RbHgBiBr6 (P312) by MACE-MPA-0+D3(BJ) (machine-learned potential) (remark: without LO-TO splitting) => highest optical phonon frequency at Γ 152 1/cm
La5RuSn2 (Pbam) by GGA-PBEsol (remark: without LO-TO splitting) => highest optical phonon frequency at Γ 137 1/cm
ordered CaMg1.5Zn0.5 (P63/mmc) by GGA-PBEsol (remark: without LO-TO splitting) => highest optical phonon frequency at Γ 295 1/cm
V3Ru5 (Pbam) by GGA-PBEsol (remark: without LO-TO splitting) => highest optical phonon frequency at Γ 298 1/cm
GaAlSSe2 (Cc) by GGA-PBEsol (remark: without LO-TO splitting) => highest optical phonon frequency at Γ 468 1/cm
HfMnO4 (P2/c) by CHGNet 0.3.0 (machine-learned potential) (remark: not the ground state; without LO-TO splitting) => highest optical phonon frequency at Γ 654 1/cm
Ca2AuGa (Fm-3m) by GGA-PBEsol (remark: without LO-TO splitting) => highest optical phonon frequency at Γ 202 1/cm
Ag3MnF7 (Cm) by GGA-PBEsol (remark: without LO-TO splitting) => highest optical phonon frequency at Γ 580 1/cm